ωB97M-V/C-PCM//B3LYP-D4 predicts that the cleavage of the Ge–Si bond by aqueous F⁻ in the Ge(GeH3)(SiH3)(OH)-SiH3 cluster model of SiGe (1 M etchant, +3 explicit H2O, direct reaction, no adduct formed) (remark: this method missed its lab check; no saddle was found, so a constrained structure stands in for it) has a Gibbs energy of the first transition state relative to the separated reactants (Ge-F forms and Ge-Si breaks, 25 °C) of 138.4 kJ/mol.

PBE0-D3(BJ)/SMD//B3LYP-D4 predicts that the aqueous oxidation of the Si-Si bond of SiHF2-SiH3 (a cluster model of silicon) by HO2⁻ (3 further explicit waters, etchant at 1 mol/L, multistep oxidation) (remark: this method missed its lab check; no saddle was found, so a constrained structure stands in for it; in ωB97M-V/SMD it lies below a neighboring minimum, so is no barrier from that side) has a Gibbs energy of the first transition state relative to the separated reactants (Si-O forms, 25 °C) of 17.6 kJ/mol.

r²SCAN-D4/SMD//B3LYP-D4 gives Si–O bond cleavage in SiF3-OSiH3 (a cluster model of SiO2) by H2SO4 in aqueous solution (associative mechanism, 3 additional explicit waters, preformed etchant complex at 1 mol/L) (remark: this method missed its lab check; in ωB97M-V/SMD it lies below a neighboring minimum, so is no barrier from that side) a Gibbs energy of the first transition state relative to the separated reactants (Si-O forms, 25 °C) of 40.7 kJ/mol and a Gibbs energy of the second transition state relative to the separated reactants (H transfer, 25 °C) of 53.7 kJ/mol.

LC-ωPBE-D3(BJ)/SMD//B3LYP-D4 gives Si-F bond breaking on halogen-etched silicon with H2O as the attacking species (SiH(SiH3)2-F cluster, aq.) (associative pathway in pure water, 3 extra explicit H2O) (remark: this method missed its lab check; in ωB97M-V/SMD it lies below a neighboring minimum, so is no barrier from that side) a Gibbs energy of the first transition state relative to the separated reactants (Si-O forms and 2 H transfers, 25 °C) of 57.9 kJ/mol and a Gibbs energy of the second transition state relative to the separated reactants (Si-F breaks and 2 H transfers, 25 °C) of 62.2 kJ/mol.